Simulation summary

We ran HSE06 ΔSCF on r²SCAN+rVV10 geometries on a surface Hf atom (bonded to 6 O, and to N of the adsorbate; 1.9 Å below the adsorbate-free surface's top heavy atom) beside the adsorbed product of the step O-H* + SiH(NMe2)3 → O-SiH(NMe2)2* + HNMe2 on hydroxylated monoclinic HfO2(-111), with 2.3 terminal OH, 2.3 bridging OH and 2.3 H2O per nm² (coverage 0.76 per nm²) (remark: its lab check passed, but had no case like this; the product may have lower forms; less sure for a transition metal in a compound) and found that its ΔBE(Hf 4f7/2) vs. the substrate peak is 0.22 eV.